Calculated properties

1. Pb4SSe2Te [R3m], at 1.5 GPa: HSE06 hybrid DFT frequency of the lowest Γ-point optical mode (negative values denote imaginary frequencies) 34.70 cm-1
2. SrSnN [P4/nmm]: r2SCAN meta-GGA electrical resistivity at 300 K 17 uOhm cm
3. ZrS₃ [P2₁/m, #11], -3.6% (001) biaxial strain: rev-vdW-DF2 cell volume per atom 20 Å³/atom
4. AgGa₂AsSe₂ [I4̄m2, #119]: PET-OMat-S (machine-learned potential) cell volume per atom 25 Å³/atom
5. Hf₄RhIn [P4/mmm, #123], -1.2% (001) biaxial strain: r2SCAN meta-GGA density of states within about 0.2 eV of the Fermi energy 0.598 states/eV per atom, strain energy 2.134 meV atom⁻¹, direction-averaged in-plane stress σ_ip (positive for tension) -1.396 GPa
6. Sn3Si7 [I-4m2], +3% uniaxial strain along [110]: r2SCAN meta-GGA (remark: without LO-TO splitting) highest phonon wavenumber at q = 0 (without LO–TO splitting) 454 cm-1
7. Zr2CdN [Cmcm]: OFR2 cell volume per atom 17 Å³/atom
8. Pb2C [I-4m2]: MS-B86bl cell volume per atom 25 Å³/atom
9. Fr₂RhF₅ [P4/mmm, #123], -3% (001) biaxial strain: HSE06 hybrid DFT net spin moment 0.0 μB/atom
10. TaPt5 [C2/m], +3% biaxial strain in the (001) plane: DFT (PBEsol) cell volume per atom 16 Å³/atom
11. Cs3CuF6 [P-1]: PBEsol+SOC maximum local spin moment 1.070 Bohr magnetons, largest orbital moment magnitude on any atom 0.096 Bohr magnetons
12. In₂Au₂Pd [P3̄m1, #164]: mBEEF formation energy -0.3 eV atom⁻¹
13. Ba₂InAlO₅ [Imma, #74]: DFT-LDA (remark: doubtful: it includes the strain energy of another functional's geometry) formation energy -2.9 eV atom⁻¹
14. Ti₃Ge₅As [C2, #5]: DFT-LDA formation energy -0.6 eV atom⁻¹
15. SrGeN₂ [I4̄2d, #122]: DFT (PBEsol) formation energy -0.7 eV atom⁻¹
16. SrLa₂ZnO₅ [I4/mcm, #140]: SevenNet-l3i5 (machine-learned potential) Hill shear modulus 46.10 GPa, E_VRH 120.2 GPa, second-order elastic constant C11 167.7 GPa, second-order elastic constant C12 66.19 GPa, second-order elastic constant C13 67.51 GPa, second-order elastic constant C33 183.2 GPa
17. YHfSb [P4/nmm, #129]: r2SCAN+SOC formation energy -0.9 eV atom⁻¹
18. KSrMg₄ [F4̄3m, #216]: r2SCAN meta-GGA cell volume per atom 33 Å³/atom
19. ZrMn₂As₂ [I4/mmm, #139]: HSE06 hybrid DFT theoretical E_gap 0.0 eV
20. spinel MgTi₂O₄, +3% (110) biaxial strain: HSE06 hybrid DFT cell volume per atom 11 Å³/atom
21. ordered Rb₀.₅K₀.₅NaS [P4mm, #99]: SevenNet-0 (machine-learned potential) cell volume per atom 28 Å³/atom
22. YPd [Cmcm, #63]: MACE-MPA-0 (machine-learned potential) cell volume per atom 23 Å³/atom
23. Nb₆PtAl [Pm3̄, #200]: HSE06 hybrid DFT theoretical E_gap 0.0 eV
24. CaAgSI [R3̄m, #166]: vdW-DF3-opt1 conduction-band effective mass 0.33 m₀